First-principles data

compound	space group	system	method	result
Al3 Ni1 W2	R-3m, #166	-4.5% uniaxial strain along [0001]	hybrid DFT (HSE06)	electronic DOS in a window of about ±0.2 eV centered on the Fermi energy 0.273 states/eV per atom; strain-induced change in total energy 41.51 meV/atom; tension-positive uniaxial stress -22.37 GPa
Ca1 La2 Te3	P-3m1, #164	-	DFT (PBEsol)	electronic DOS in a window of about ±0.2 eV centered on the Fermi energy 0.492 states/eV per atom; modulus of rigidity (Hill average) 24.82 GPa; Hill Young's modulus EH 64.22 GPa; elastic modulus C11 82.70 GPa; elastic modulus C12 28.35 GPa; elastic modulus C13 43.63 GPa
Ge1 Ta1 W1	P4/nmm, #129	-	BEEF-vdW	electronic DOS in a window of about ±0.2 eV centered on the Fermi energy 0.690 states/eV per atom
Ge1 S2 Se2 Si1	P-3m1, #164	-	rVV10	electronic DOS in a window of about ±0.2 eV centered on the Fermi energy 0.226 states/eV per atom; modulus of rigidity (Hill average) 17.45 GPa; Hill Young's modulus EH 45.61 GPa; elastic modulus C11 119.1 GPa; elastic modulus C12 53.60 GPa; elastic modulus C13 13.53 GPa
C1 Ge1 W2	P63/mmc, #194	-	optB88-vdW	electronic DOS in a window of about ±0.2 eV centered on the Fermi energy 0.525 states/eV per atom; modulus of rigidity (Hill average) 68.86 GPa; Hill Young's modulus EH 187.3 GPa; elastic modulus C11 291.9 GPa; elastic modulus C12 169.1 GPa; elastic modulus C13 194.5 GPa
Co4 Cu5	I4/mmm, #139	on the lattice of Co4Pt5	DFT (r2SCAN)	electronic DOS in a window of about ±0.2 eV centered on the Fermi energy 0.590 states/eV per atom; spin polarisation near the Fermi level -48.72 %; largest single-site spin moment (m_max) 2.079 μB
In2AlP3	P-3m1	-1% biaxial strain in the (0001) plane	DFT (PBEsol)	electronic DOS in a window of about ±0.2 eV centered on the Fermi energy 0.476 states/eV per atom; ħω_p (directional average) 5.550 eV; Drude plasma frequency for light polarized in the basal plane 5.496 eV; Drude plasma frequency for light polarized along c 5.658 eV; ρ0λ averaged over transport directions 11.75 10⁻¹⁶ Ω m²; ρ0λ within the basal plane 11.89 10⁻¹⁶ Ω m²
Au1 In2 Sn1	Pm, #6	-	DFT (LDA)	electronic DOS in a window of about ±0.2 eV centered on the Fermi energy 0.378 states/eV per atom; mean Fermi velocity ⟨vF⟩ 9.103 10⁵ m/s
Cu1 Ti1 Zr2	P4/mmm, #123	-	DFT (r2SCAN)	electronic DOS in a window of about ±0.2 eV centered on the Fermi energy 0.755 states/eV per atom; mean Fermi velocity ⟨vF⟩ 2.958 10⁵ m/s; modulus of rigidity (Hill average) 47.33 GPa; Hill Young's modulus EH 124.6 GPa; elastic modulus C11 178.7 GPa; elastic modulus C12 62.42 GPa
Cu3 Ga2 Y1	Cmmm, #65	on the lattice of YCu3Al2	DFT (LDA)	electronic DOS in a window of about ±0.2 eV centered on the Fermi energy 0.366 states/eV per atom
Al1 Au5	P-62m, #189	-	hybrid DFT (HSE06)	electronic DOS in a window of about ±0.2 eV centered on the Fermi energy 0.246 states/eV per atom
Au1 Sr2	Fm-3m, #225	on the lattice of Ba2Au	DFT (LDA)	electronic DOS in a window of about ±0.2 eV centered on the Fermi energy 0.993 states/eV per atom; mean Fermi velocity ⟨vF⟩ 3.684 10⁵ m/s